Simulation summary

We ran r2SCAN-L on the (10-10) surface of SrRh2 [P63/mmc] (9.3 Å film) and found that its density of states within about 0.2 eV of the Fermi level is 1.108 states/eV per atom.